Simulation summary

compound, case, functional, remark, "log10 of the uptake rate ratio, TiN(100) versus SiO2, 250 °C"
bare TiN(100) versus amorphous SiO2 with 4.1 OH per nm², "initial uptake of MoO2Br2 after the inhibitor (dimethylamino)trimethylsilane (100 Pa; a layer with a one-molecule gap in each cell wherever it stays), precursor at 10 Pa", transition-state theory on optB88-vdW//r2SCAN+rVV10 (no better than guessing on published processes), "r2SCAN+rVV10 missed its lab check on sticking probabilities; first steps on ideal surfaces, not a film's selectivity; one patch of a glass that a learned potential made; the slab has a lower form; this approach missed its lab check on selectivity", 5.9